First-principles data

[DFT (PBEsol)] indium diffusion in bulk face-centered cubic rhodium (remark: the same calculation in r2SCAN missed its lab check): migration energy of the In–vacancy pair on Rh sites = 2.02 eV